Simulation summary

Formula & Space group & Case & Method & Remark & ¹³⁹La isotropic hyperfine coupling constant [MHz] & Anisotropic ¹³⁹La hyperfine coupling constant b (A∥ = a + 2b) [MHz] \\
\hline
hexagonal lanthanum sesquioxide & P3̄m1 & complex formed by a Ge-for-La substitution and interstitial H, charge +1, spin 1/2, about Cs symmetry, nucleus: La with 7 O at 2.34 to 2.66 Å, 3.45 Å from the atom with the most spin & DD-PBE0 on HSE06 geometries & this charge is never the stable one; the isotropic part lacks core polarization & 15.3 & 0.52 \\